At the r2SCAN on r2SCAN+rVV10 geometries level, a surface N atom (bonded to 3 Si; 2.0 Å below the adsorbate-free surface's top heavy atom; N-Si 1.72 to 1.75 Å) beside reacted WF6 (split into F4W (on N) and 2 × F (on Si)) on clean (10-10) surface of β-Si<sub>3</sub>N<sub>4</sub> (at a coverage of 0.76/nm²) (remark: other products may be lower) shows a Bader atomic charge q(N) in the electronic ground state of -2.32 e and a Bader charge on core-ionised N, counting the hole's positive charge of -1.74 e.
At the DFT-r2SCAN level, a nearest-neighbor Sc<sub>Ga</sub>–Al<sub>Ga</sub> pair in α-GaN (q = 0) shows a Bader charge of one N atom 1.2 Å from the defect center of -1.86 e, a Bader charge of one N atom 2.0 Å from the defect center of -1.82 e, an average net Bader charge of 2 nitrogen atoms at a distance of 2.6 Å from the defect centre of -1.67 e, an average net Bader charge of 2 gallium atoms at a distance of 2.8 Å from the defect centre of 1.61 e, an average net Bader charge of 2 nitrogen atoms at a distance of 3.0 Å from the defect centre of -1.81 e and a Bader charge of one N atom 3.5 Å from the defect center of -1.67 e.
According to DFT-r2SCAN, Ga on Al's site next to interstitial N in wurtzite AlN (P63mc) (charge -3, atom: N with 5 Al at 1.77 to 2.03 Å, part of the defect) has a ground-state q<sub>Bader</sub>(N) of -2.39 e and a Δq<sub>Bader</sub>(N) relative to the pristine bulk of 0.02 e.
According to DFT-r2SCAN, a nearest-neighbor N<sub>B</sub>–Be<sub>B</sub> pair in h-BN (P6<sub>3</sub>/mmc, no. 194) (experimental lattice constants, q = -1) has a Bader charge of one N atom 0.8 Å from the defect center of -1.43 e, a Bader charge of one N atom 1.3 Å from the defect center of -0.02 e, a Bader charge of one N atom 1.9 Å from the defect center of -1.50 e, a Bader charge of one N atom 2.0 Å from the defect center of -2.25 e, a Bader charge of one B atom 2.1 Å from the defect center of 2.20 e and a Bader charge of one B atom 2.2 Å from the defect center of 2.21 e.
According to r2SCAN on r2SCAN+rVV10 geometries, an N atom (bonded to 2 C and Zr) of intact adsorbed ZrCp(NMe2)3 on bare W(110) (coverage 0.88 per nm²) (remark: partly dissociated, with a bond stretched by over 18%; the hole is probably overscreened in this small cell; a charge-transfer final state, so the main line may lie higher) has a Bader charge on core-ionised N, counting the hole's positive charge of -1.19 e and an extra electrons in the adsorbate's Bader volumes with the core hole relative to the ground state (overestimate of charge transfer) of 0.81.
According to r2SCAN on r2SCAN+rVV10 geometries, an N atom (in C6H18N3Ti; bonded to 2 C and Ti; accepting an H bond from O; one of 3 alike) of the adsorbed product of the step O-H* + Ti(NMe2)4 → O-Ti(NMe2)3* + HNMe2 on hydroxylated (0001) surface of hexagonal La<sub>2</sub>O<sub>3</sub> with 10.0 OH groups per nm² (at a coverage of 0.83/nm²) (remark: one of several forms of this termination; the surface is metastable, as it has a lower form; the product may have lower forms) has a Bader atomic charge q(N) in the electronic ground state of -1.28 e and a spread of initial-state N 1s binding-energy shifts over like sites (maximum minus minimum) of 0.11 eV.
According to r2SCAN on r2SCAN+rVV10 geometries, an N atom (in C6H17HfN2O; bonded to 2 C and Hf; one of 2 alike) of the adsorbed product of the step O-Hf(NEtMe)3* + H2O → O-Hf(NEtMe)2(OH)* + HNEtMe (earlier: Hf(NEtMe)4 binds at O-H and loses NEtMe as HNEtMe) on hydroxylated m-ZrO<sub>2</sub>(001) at a bridging OH coverage of 7.5 nm⁻² (at a coverage of 0.93/nm²) (remark: the product may have lower forms) has a Bader atomic charge q(N) in the electronic ground state of -1.31 e, a Bader charge on core-ionised N, counting the hole's positive charge of -1.20 e, an extra electrons in the adsorbate's Bader volumes with the core hole relative to the ground state (overestimate of charge transfer) of 0.16 and a spread of initial-state N 1s binding-energy shifts over like sites (maximum minus minimum) of 0.19 eV.
According to r2SCAN on r2SCAN+rVV10 geometries, an N atom (in C6H18N3Sn; bonded to 2 C and Sn, and to Hf of the surface; one of 2 alike) of the adsorbed product of the step Sn(NMe2)4 → Sn(NMe2)3* + NMe2* on bare monoclinic HfO2(-111) (coverage 0.76 per nm²) (remark: the product may have lower forms) has a Bader atomic charge q(N) in the electronic ground state of -1.26 e, a Bader charge on core-ionised N, counting the hole's positive charge of -1.20 e, an extra electrons in the adsorbate's Bader volumes with the core hole relative to the ground state (overestimate of charge transfer) of 0.22 and a spread of initial-state N 1s binding-energy shifts over like sites (maximum minus minimum) of 0.26 eV.
At the DFT-r2SCAN level, interstitial N (N<sub>i</sub>) diffusion in V<sub>2</sub>AlC (P6<sub>3</sub>/mmc, no. 194) (highest TS for 2D diffusion in the (001) plane, N coordination: 2 Al + 1 V) shows a partial charge on nitrogen from Bader analysis of -2.08 e and a volume of the N atom's Bader basin of 13.4 Å^3.
At the r2SCAN on r2SCAN+rVV10 geometries level, a surface N atom (bonded to H and 3 Ti, and to Hf of the adsorbate; donating an H bond to Cl; 0.1 Å above the adsorbate-free surface's top heavy atom; one of 2 alike) beside intact adsorbed HfCl4 on TiN(111) with a complete NH monolayer at the would-be N positions (at a coverage of 1.08/nm²) (remark: an idealized termination) shows a Bader atomic charge q(N) in the electronic ground state of -1.61 e and a Bader charge on core-ionised N, counting the hole's positive charge of -1.41 e.
At the r2SCAN on r2SCAN+rVV10 geometries level, an N atom (bonded to 2 C, and to 2 Ta of the surface) of intact adsorbed pyridine on clean (110) surface of tantalum (at a coverage of 0.81/nm²) shows a Bader atomic charge q(N) in the electronic ground state of -1.37 e, a Bader charge on core-ionised N, counting the hole's positive charge of -1.25 e and an extra electrons in the adsorbate's Bader volumes with the core hole relative to the ground state (overestimate of charge transfer) of 0.76.